Computed values

crystal; symmetry; case; functional; shear modulus [GPa]; elastic modulus (E) [GPa]; measured
IrKSe₂; P-3m1, trigonal; -; DFT-r2SCAN; 37; 92; -
Co(NO3)2·2H2O; P21/c; -; r2SCAN+U; 14; 33; -
scheelite O₄SrW; I4₁/a, tetragonal; -; r2SCAN+U; 36; 92; -
O₁₂Y₄Zr₃; P-1, triclinic; -; DFT-r2SCAN; 81; 210; -
YNi2Ga; Pmma; -; DFT-r2SCAN; 52; 134; -
PdSr; Cmcm, orthorhombic; -; r2SCAN+rVV10; 21; 55; -
C₄N₄S₃; Pbcn, orthorhombic; -; r2SCAN+rVV10; 8; 21; -
Ti10Al3Sb3; P-62m; -; DFT-r2SCAN; 61; 158; -
Al₄As₄CdS; R3m, rhombohedral; -; DFT-r2SCAN; 38; 97; -
CdIn₂Sc; P4/mmm, tetragonal; -; r2SCAN+rVV10; 43; 108; -
Ag₂CuO₄P; P1, triclinic; -; DFT-r2SCAN; 22; 60; -
AlInSr; Pnma, orthorhombic; -; DFT-r2SCAN; 31; 75; -
ZrV6P4; P-6m2; -; DFT-r2SCAN; 90; 232; -
BaCa₂MgO₈Si₂; P-3, trigonal; -; DFT-r2SCAN; 66; 166; -
WRh8; I4/mmm; -; DFT-r2SCAN; 161.4; 408; -
B₂O₆PbTi; R-3, rhombohedral; -; r2SCAN+rVV10; 56; 147; -
BCoFe; Fmmm, orthorhombic; -; DFT-r2SCAN; 148; 375; -
CeCsS₂; R-3m, rhombohedral; -; r2SCAN+rVV10; 23; 59; -
S₉Sb₈Se₃; P-1, triclinic; -; r2SCAN+rVV10; 16; 41; -
BaSbY; I4/mmm, tetragonal; no spin; DFT-r2SCAN; 16.2; 42.1; -
Ag₂CdSSnTe₃; P1, triclinic; -; DFT-r2SCAN; 13; 37; -
jadeite (AlNaO₆Si₂); -; -; DFT-r2SCAN; 88; 219; shear modulus 84 GPa (clinopyroxene)
Be₂SeTe; I-42d, tetragonal; -; DFT-r2SCAN; 49; 119; -
AlCdSSb; R3m, rhombohedral; -; r2SCAN+rVV10; 24; 64; -